DFT results

At the HSEsol level, Co at the Ni position (next to 4 Mo and 8 Pt) in MoPt4Ni3 intermetallic [C2/m, no. 12] (sublattice concentration 1/12) (remark: doubtful: the cells may be in different spin or electronic states, so their differences needn't come from the stated change) shows an average DOS within approximately ±0.4 eV of the Fermi level of 0.356 states/eV per atom, a spin polarisation in the vicinity of the Fermi level of -0.16 % and a cell spin magnetic moment of 18.13 μB.